| formula | symmetry | system | method | result |
|---|---|---|---|---|
| Mg4Ni3In | P4/mmm | - | LDA | mean density of states in a window of roughly ±0.2 eV centred on E_F 0.456 states/eV per atom |
| Hg4SeS | R-3m | lattice fixed to that of In4SeS | PBEsol | mean nearest-neighbor separation 2.845 angstrom; average distance from the Hg site to its first coordination shell 2.993 angstrom |